Simulation summary

Task: estimate the RPBE//rev-vdW-DF2 result for the net deposition reaction Ru(CO)<sub>4</sub> (g) + 6 Al(CH<sub>3</sub>)<sub>3</sub> (g) -> RuAl<sub>6</sub> (s) + 4 CO (g) + 18 CH<sub>3</sub> (g) (remark: this method missed its lab check, putting depositions too far uphill).
Answer: electronic reaction energy ΔE<sub>r</sub> 29.87 eV, ΔG<sub>rxn</sub> (200 °C, each gas at 1 bar) 18.83 eV, ΔG<sub>rxn</sub> (300 °C, each gas at 1 bar) 16.88 eV and ΔG<sub>rxn</sub> (400 °C, each gas at 1 bar) 14.96 eV

Q: What does r²SCAN+rVV10//rev-vdW-DF2 give for the reaction IrCl(CO)3(g) + 1/6 B2H6(g) → Ir(s) + 1/3 BCl3(g) + 3 CO(g) + 1/2 H2(g) (remark: this method missed its lab check, putting depositions too far uphill)?
A: The electronic reaction energy ΔE<sub>r</sub> is 1.58 eV, the ΔG<sub>rxn</sub> (200 °C, each gas at 1 bar) is -0.31 eV, the ΔG<sub>rxn</sub> (300 °C, each gas at 1 bar) is -0.65 eV and the ΔG<sub>rxn</sub> (400 °C, each gas at 1 bar) is -1.00 eV.

Task: estimate the r²SCAN+rVV10//rev-vdW-DF2 result for the reaction Rh(EtCp)(chd)(g) + 26 HCOOH(g) → Rh(s) + 39 CO(g) + 43/2 H2(g) + 13 H2O(g) (chd: 1,3-cyclohexadiene) (remark: this method missed its lab check, putting depositions too far uphill).
Answer: electronic reaction energy ΔE<sub>r</sub> 45.76 eV, ΔG<sub>rxn</sub> (200 °C, each gas at 1 bar) 7.60 eV, ΔG<sub>rxn</sub> (300 °C, each gas at 1 bar) 1.02 eV and ΔG<sub>rxn</sub> (400 °C, each gas at 1 bar) -5.58 eV

Q: What does optB88-vdW//rev-vdW-DF2 give for the reaction of W(CO)<sub>6</sub>(g) with Si<sub>2</sub>H<sub>6</sub>(g) to give WSi<sub>2</sub>(s), 6 CO(g) and 3 H<sub>2</sub>(g) (remark: this method missed its lab check, putting depositions too far uphill)?
A: The electronic reaction energy ΔE<sub>r</sub> is 3.90 eV, the ΔG<sub>rxn</sub> (200 °C, each gas at 1 bar) is -0.82 eV, the ΔG<sub>rxn</sub> (300 °C, each gas at 1 bar) is -1.71 eV and the ΔG<sub>rxn</sub> (400 °C, each gas at 1 bar) is -2.59 eV.

Q: What does optB88-vdW//rev-vdW-DF2 give for the reaction RuH2(PF3)4(g) + O3(g) → Ru(s) + 4 PF3(g) + O2(g) + H2O(g) (remark: this method missed its lab check, putting depositions too far uphill)?
A: The electronic reaction energy ΔE<sub>r</sub> is -1.65 eV, the ΔG<sub>rxn</sub> (200 °C, each gas at 1 bar) is -4.73 eV, the ΔG<sub>rxn</sub> (300 °C, each gas at 1 bar) is -5.35 eV and the ΔG<sub>rxn</sub> (400 °C, each gas at 1 bar) is -5.96 eV.

Task: estimate the RPBE//rev-vdW-DF2 result for the reaction Mo((CH3)3CN)2(N(CH3)2)2(g) → Mo(s) + 2 CH3C(CH2)CH3(g) + 4 HCN(g) + 5 H2(g) (remark: this method missed its lab check, putting depositions too far uphill).
Answer: electronic reaction energy ΔE<sub>r</sub> 7.17 eV, ΔG<sub>rxn</sub> (200 °C, each gas at 1 bar) -1.15 eV, ΔG<sub>rxn</sub> (300 °C, each gas at 1 bar) -2.58 eV and ΔG<sub>rxn</sub> (400 °C, each gas at 1 bar) -4.02 eV

Task: estimate the r²SCAN+rVV10//rev-vdW-DF2 result for the reaction 7 Al(CH3CH(CH2)CH3)3(g) + TiBr4(g) → Al3Ti(s) + 4 Al(CH3CH(CH2)CH3)2Br(g) + 13 CH3C(CH2)CH3(g) + 13/2 H2(g) (remark: this method missed its lab check, putting depositions too far uphill).
Answer: electronic reaction energy ΔE<sub>r</sub> 8.57 eV, ΔG<sub>rxn</sub> (200 °C, each gas at 1 bar) -4.31 eV, ΔG<sub>rxn</sub> (300 °C, each gas at 1 bar) -6.60 eV and ΔG<sub>rxn</sub> (400 °C, each gas at 1 bar) -8.91 eV

Q: What does rev-vdW-DF2 give for the reaction Mo((CH3)3CN)2(N(CH3)2)2(g) + 2 SiH2I2(g) → MoSi2(s) + (CH3)3CNH2(g) + CH3C(CH2)CH3(g) + 2 CH3NCH2(g) + 1/2 H2(g) + 1/2 N2(g) + 4 HI(g) (remark: this method missed its lab check, putting depositions too far uphill)?
A: The electronic reaction energy ΔE<sub>r</sub> is 3.29 eV, the ΔG<sub>rxn</sub> (200 °C, each gas at 1 bar) is -1.17 eV, the ΔG<sub>rxn</sub> (300 °C, each gas at 1 bar) is -1.99 eV and the ΔG<sub>rxn</sub> (400 °C, each gas at 1 bar) is -2.81 eV.

Task: estimate the r²SCAN+rVV10//rev-vdW-DF2 result for the reaction Ni(iPr-dad)2(g) + 25/2 AlH(CH3)2(g) → NiAl(s) + 23/2 AlH2(CH3)(g) + 17/2 CH3CCH(g) + 4 HCN(g) + 12 H2(g) (iPr-dad: 1,4-diisopropyl-1,4-diazabutadiene) (remark: this method missed its lab check, putting depositions too far uphill).
Answer: electronic reaction energy ΔE<sub>r</sub> 35.89 eV, ΔG<sub>rxn</sub> (200 °C, each gas at 1 bar) 16.99 eV, ΔG<sub>rxn</sub> (300 °C, each gas at 1 bar) 13.88 eV and ΔG<sub>rxn</sub> (400 °C, each gas at 1 bar) 10.79 eV

Task: estimate the rev-vdW-DF2 result for the reaction 3 MoBr4(g) + 7 SiHCl3(g) + H2(g) → Mo3Si(s) + 6 SiBr2Cl2(g) + 9 HCl(g) (remark: this method missed its lab check, putting depositions too far uphill).
Answer: electronic reaction energy ΔE<sub>r</sub> -0.43 eV, ΔG<sub>rxn</sub> (200 °C, each gas at 1 bar) -2.57 eV, ΔG<sub>rxn</sub> (300 °C, each gas at 1 bar) -2.99 eV and ΔG<sub>rxn</sub> (400 °C, each gas at 1 bar) -3.41 eV

Q: What does r²SCAN+rVV10//rev-vdW-DF2 give for the reaction NbF5(g) + 5/3 SiH3CH3(g) → Nb(s) + 5/3 SiF3CH3(g) + 5/2 H2(g) (remark: this method missed its lab check, putting depositions too far uphill)?
A: The electronic reaction energy ΔE<sub>r</sub> is -2.31 eV, the ΔG<sub>rxn</sub> (200 °C, each gas at 1 bar) is -3.00 eV, the ΔG<sub>rxn</sub> (300 °C, each gas at 1 bar) is -3.13 eV and the ΔG<sub>rxn</sub> (400 °C, each gas at 1 bar) is -3.27 eV.

Task: estimate the optB88-vdW//rev-vdW-DF2 result for the reaction Ir(CH2CHCH2)3(g) + AlH(CH3)2(g) → IrAl(s) + 11/2 C2H4(g) (remark: this method missed its lab check, putting depositions too far uphill).
Answer: electronic reaction energy ΔE<sub>r</sub> -1.46 eV, ΔG<sub>rxn</sub> (200 °C, each gas at 1 bar) -3.95 eV, ΔG<sub>rxn</sub> (300 °C, each gas at 1 bar) -4.46 eV and ΔG<sub>rxn</sub> (400 °C, each gas at 1 bar) -4.95 eV

Q: What does rev-vdW-DF2 give for the reaction Ta(N(CH3)2)5(g) + Si2Cl6(g) + 1/2 H2(g) → TaSi2(s) + 5 HCN(g) + 5 CH4(g) + 6 HCl(g) (remark: this method missed its lab check, putting depositions too far uphill)?
A: The electronic reaction energy ΔE<sub>r</sub> is 10.50 eV, the ΔG<sub>rxn</sub> (200 °C, each gas at 1 bar) is -0.30 eV, the ΔG<sub>rxn</sub> (300 °C, each gas at 1 bar) is -2.28 eV and the ΔG<sub>rxn</sub> (400 °C, each gas at 1 bar) is -4.24 eV.

Q: What does r²SCAN+rVV10//rev-vdW-DF2 give for the reaction Rh(acac)3(g) → Rh(s) + 27/4 C(s) + 3 CO2(g) + 21/4 CH4(g) (acac: acetylacetonate) (remark: this method missed its lab check, putting depositions too far uphill)?
A: The electronic reaction energy ΔE<sub>r</sub> is -3.84 eV, the ΔG<sub>rxn</sub> (200 °C, each gas at 1 bar) is -8.94 eV, the ΔG<sub>rxn</sub> (300 °C, each gas at 1 bar) is -9.89 eV and the ΔG<sub>rxn</sub> (400 °C, each gas at 1 bar) is -10.83 eV.

Task: estimate the RPBE//rev-vdW-DF2 result for the reaction 14/3 RhAl(s) + [RhCl(PF3)2]2(g) → 2/3 AlCl3(s) + 4 AlF3(s) + 28/9 Rh2P(s) + 4/9 RhP2(s) (remark: this method missed its lab check, putting depositions too far uphill).
Answer: electronic reaction energy ΔE<sub>r</sub> -14.95 eV, ΔG<sub>rxn</sub> (200 °C, each gas at 1 bar) -13.13 eV, ΔG<sub>rxn</sub> (300 °C, each gas at 1 bar) -12.75 eV and ΔG<sub>rxn</sub> (400 °C, each gas at 1 bar) -12.37 eV

Task: estimate the optB88-vdW//rev-vdW-DF2 result for the reaction 2 RuAl(s) + Al(C2H5)3(g) → Ru2Al3(s) + 9/4 C(s) + 15/4 CH4(g) (remark: this method missed its lab check, putting depositions too far uphill).
Answer: electronic reaction energy ΔE<sub>r</sub> -2.88 eV, ΔG<sub>rxn</sub> (200 °C, each gas at 1 bar) -4.33 eV, ΔG<sub>rxn</sub> (300 °C, each gas at 1 bar) -4.60 eV and ΔG<sub>rxn</sub> (400 °C, each gas at 1 bar) -4.86 eV

Task: estimate the RPBE//rev-vdW-DF2 result for the conversion of 2 Ru(CO)<sub>4</sub> and 3 SiH<sub>3</sub>N(CH<sub>3</sub>)<sub>2</sub> gas molecules into one formula unit of solid Ru<sub>2</sub>Si<sub>3</sub> plus 3 CH<sub>3</sub>NCH<sub>2</sub>, 8 CO and 6 H<sub>2</sub> in the gas phase (remark: this method missed its lab check, putting depositions too far uphill).
Answer: electronic reaction energy ΔE<sub>r</sub> 4.63 eV, ΔG<sub>rxn</sub> (200 °C, each gas at 1 bar) -3.68 eV, ΔG<sub>rxn</sub> (300 °C, each gas at 1 bar) -5.19 eV and ΔG<sub>rxn</sub> (400 °C, each gas at 1 bar) -6.69 eV

Q: What does RPBE//rev-vdW-DF2 give for the reaction Ni(EtCp)2(g) + 4 SiH3Cl(g) → NiSi2(s) + 2 cyclo[C(CCH2)CHCHCHCH](g) + 2 SiCl2(g) + 9 H2(g) (remark: this method missed its lab check, putting depositions too far uphill)?
A: The electronic reaction energy ΔE<sub>r</sub> is 6.28 eV, the ΔG<sub>rxn</sub> (200 °C, each gas at 1 bar) is 0.41 eV, the ΔG<sub>rxn</sub> (300 °C, each gas at 1 bar) is -0.59 eV and the ΔG<sub>rxn</sub> (400 °C, each gas at 1 bar) is -1.61 eV.

Q: What does rev-vdW-DF2 give for the reaction 4 Ir(acac)3(g) + 5 SiHCl3(g) + 23 H2(g) → Ir4Si5(s) + 12 CH3CHCH2(g) + 12 CH2CO(g) + 15 HCl(g) + 12 H2O(g) (acac: acetylacetonate) (remark: this method missed its lab check, putting depositions too far uphill)?
A: The electronic reaction energy ΔE<sub>r</sub> is 16.49 eV, the ΔG<sub>rxn</sub> (200 °C, each gas at 1 bar) is -1.11 eV, the ΔG<sub>rxn</sub> (300 °C, each gas at 1 bar) is -4.94 eV and the ΔG<sub>rxn</sub> (400 °C, each gas at 1 bar) is -8.67 eV.

Q: What does RPBE//rev-vdW-DF2 give for the reaction 28 TiAl(s) + Ti(N(CH3)2)2Cl2(g) → 14 TiAl2(s) + TiCl2(s) + 2 Ti2N(s) + 6 TiH2(s) + 4 TiC(s) (remark: this method missed its lab check, putting depositions too far uphill)?
A: The electronic reaction energy ΔE<sub>r</sub> is -12.70 eV, the ΔG<sub>rxn</sub> (200 °C, each gas at 1 bar) is -11.20 eV, the ΔG<sub>rxn</sub> (300 °C, each gas at 1 bar) is -10.68 eV and the ΔG<sub>rxn</sub> (400 °C, each gas at 1 bar) is -10.19 eV.

Task: estimate the optB88-vdW//rev-vdW-DF2 result for the reaction Co(acac)2(g) + Al(C2H5)3(g) → CoAl(s) + 6 C2H4(g) + 4 CO(g) + 5/2 H2(g) (acac: acetylacetonate) (remark: this method missed its lab check, putting depositions too far uphill).
Answer: electronic reaction energy ΔE<sub>r</sub> 8.04 eV, ΔG<sub>rxn</sub> (200 °C, each gas at 1 bar) -0.36 eV, ΔG<sub>rxn</sub> (300 °C, each gas at 1 bar) -1.88 eV and ΔG<sub>rxn</sub> (400 °C, each gas at 1 bar) -3.38 eV

Task: estimate the RPBE//rev-vdW-DF2 result for the reaction 2 PtCl2(CO)2(g) + 4 Si2Cl6(g) → Pt2Si(s) + 7 SiCl4(g) + 4 CO(g) (remark: this method missed its lab check, putting depositions too far uphill).
Answer: electronic reaction energy ΔE<sub>r</sub> -2.85 eV, ΔG<sub>rxn</sub> (200 °C, each gas at 1 bar) -5.99 eV, ΔG<sub>rxn</sub> (300 °C, each gas at 1 bar) -6.57 eV and ΔG<sub>rxn</sub> (400 °C, each gas at 1 bar) -7.13 eV

Task: estimate the RPBE//rev-vdW-DF2 result for the reaction 2 Ir(CH2CHCH2)(CO)3(g) + 11 AlH3(N(CH3)3)(g) → Ir2Al9(s) + 2 AlH2(CH2CHCH2)(g) + 11 N(CH3)3(g) + 6 CO(g) + 29/2 H2(g) (remark: this method missed its lab check, putting depositions too far uphill).
Answer: electronic reaction energy ΔE<sub>r</sub> -2.72 eV, ΔG<sub>rxn</sub> (200 °C, each gas at 1 bar) -16.05 eV, ΔG<sub>rxn</sub> (300 °C, each gas at 1 bar) -18.60 eV and ΔG<sub>rxn</sub> (400 °C, each gas at 1 bar) -21.16 eV

Task: estimate the r²SCAN+rVV10//rev-vdW-DF2 result for the reaction 1/2 [CoCl2]2(g) + 3 SiH3N(CH3)2(g) → CoSi2(s) + 3 CH3NCH2(g) + SiCl2(g) + 6 H2(g) (remark: this method missed its lab check, putting depositions too far uphill).
Answer: electronic reaction energy ΔE<sub>r</sub> 3.17 eV, ΔG<sub>rxn</sub> (200 °C, each gas at 1 bar) -1.25 eV, ΔG<sub>rxn</sub> (300 °C, each gas at 1 bar) -2.01 eV and ΔG<sub>rxn</sub> (400 °C, each gas at 1 bar) -2.79 eV